First-principles data

monoclinic BaLa2O4 (Cc, #9)
functional: an estimate of Eu²⁺'s light (r2SCAN+U ΔSCF and a learned potential's force constants, scaled to measurement)
estimated Eu²⁺ 5d–4f emission energy: 1.55 eV